DFT results

HSE06-D3(BJ)//r2SCAN+rVV10 with a ωB97M-V cluster correction predicts that the etch step (*O)2SiF2 + HCl(g) + NH3(g) → (*O)SiClF2 + *OH + NH3(g) (HCl breaking the Si-O back bond, with NH3 as the proton's relay; once the site has reacted with 1 HF) on α-cristobalite SiO₂(101) surface with 4.9 single silanols/nm² (cell area 1.63 nm²) (remark: not checked against measurements; a proton is already shared or passed in the adsorbed state) has a co-adsorption energy of both molecules before reaction (negative if bound) of -1.83 eV.